First-principles data

Task: estimate the DFT-r2SCAN result for monoclinic SrZrAsPO8 (space group Cm).
Answer: average distance between P and its 4 nearest neighbours 1.541 Å